First-principles data

At the optB88-vdW level, a Ni(Al) center in A15 Nb3Al (No. 223) (1 of 8 replaced) shows a density of states within about 0.4 eV of the Fermi level of 1.237 states/eV per atom.
According to BEEF-vdW, Ti2S3 (No. 163) has a density of states within about 0.4 eV of the Fermi level of 0.616 states/eV per atom.
According to WC, Ba3RuCu2O9 (No. 164) has a density of states within about 0.4 eV of the Fermi level of 0.540 states/eV per atom, a spin polarisation near the Fermi level of 26.11 % and a largest spin moment on one atom of 0.667 μB.
According to DFT-r2SCAN, YPtGa4 (No. 63) has a density of states within about 0.4 eV of the Fermi level of 0.257 states/eV per atom.
According to vdW-DF, TiNb3Al12 (No. 229) has a density of states within about 0.4 eV of the Fermi level of 0.557 states/eV per atom.
According to optPBE-vdW, a neutral La-on-Fe antisite in C15 LaFe2 (Fd-3m) (24-atom cell) has a density of states within about 0.4 eV of the Fermi level of 1.188 states/eV per atom, a spin polarisation near the Fermi level of -38.93 %, a net spin moment of the cell of 25.31 μB and a largest spin moment on one atom of 2.079 μB.
At the DFT-PBEsol level, an O(i)[0] center in TiW7 (No. 123) (calculated in a cell of 32 atoms) shows a density of states within about 0.4 eV of the Fermi level of 0.452 states/eV per atom.
At the DFT (LDA) level, HfTi4N4 (I4/m) shows a density of states within about 0.4 eV of the Fermi level of 0.461 states/eV per atom.
At the r²SCAN+rVV10 level, Mn3FeP2 (No. 6) (remark: doubtful: the run may have ended in a false, metastable or unconverged electronic or spin state) shows a density of states within about 0.4 eV of the Fermi level of 0.560 states/eV per atom and a spin polarisation near the Fermi level of -0.61 %.
According to DFT-HSE06, a Cs(Ba) center in Ba2Mg3Ag (No. 166) (1 of 8 replaced) has a density of states within about 0.4 eV of the Fermi level of 0.722 states/eV per atom.
At the TM level, Sn2Si5C (No. 6) shows a density of states within about 0.4 eV of the Fermi level of 0.227 states/eV per atom.
According to WC, V2GaC (No. 194) has a density of states within about 0.4 eV of the Fermi level of 0.577 states/eV per atom.
At the DFT-HSE06 level, Ni3SnSe4 (Amm2) shows a density of states within about 0.4 eV of the Fermi level of 0.635 states/eV per atom.
According to DFT (LDA), a Ga(Si) center (site 2 of 5) in Si4C (No. 44) (1 of 40 replaced) has a density of states within about 0.4 eV of the Fermi level of 0.096 states/eV per atom.
At the DFT-HSE06 level, a neutral H interstitial in Au8Cu3 (C2/m) (33-atom cell) shows a density of states within about 0.4 eV of the Fermi level of 0.233 states/eV per atom.
According to DFT-HSE06, a V(Mo)[0] center (site 1 of 4) in Zr4Mo4CN7 (No. 6) (calculated in a cell of 32 atoms) has a density of states within about 0.4 eV of the Fermi level of 0.203 states/eV per atom.
At the DFT-PBEsol level, a Na(Ca) center in SrCaSi4 (No. 119) (1 of 5 replaced) shows a density of states within about 0.4 eV of the Fermi level of 0.302 states/eV per atom.
According to vdW-DF-C09, a Bi(Se) center (site 3 of 4) in TaMo3Se8 (No. 187) (x_Bi = 12.5%) has a density of states within about 0.4 eV of the Fermi level of 0.351 states/eV per atom.
According to r²SCAN+SOC, a H(i)[0] center in Au14ZnIn (No. 123) (calculated in a cell of 32 atoms) has a density of states within about 0.4 eV of the Fermi level of 0.294 states/eV per atom.
At the r²SCAN+SOC level, Ta substituting for Nb (8-fold site) in Ti2Nb5Mo (I4/mmm) (20% Ta) shows a density of states within about 0.4 eV of the Fermi level of 1.413 states/eV per atom.
At the TM level, CdSn2Se2S (No. 139) shows a density of states within about 0.4 eV of the Fermi level of 0.092 states/eV per atom.
At the DFT-HSE06 level, a Ni(Pt) center in Ir3Pt (No. 139) (1 of 8 replaced) shows a density of states within about 0.4 eV of the Fermi level of 0.793 states/eV per atom.
At the DFT-PBEsol level, MnFe4Pd2Ni (No. 123) shows a density of states within about 0.4 eV of the Fermi level of 1.024 states/eV per atom, a spin polarisation near the Fermi level of -20.61 % and a largest spin moment on one atom of 2.941 μB.
At the DFT-r2SCAN level, a neutral H interstitial in Pt4S4Se3Te (P3m1) (36-atom cell) shows a density of states within about 0.4 eV of the Fermi level of 0.228 states/eV per atom.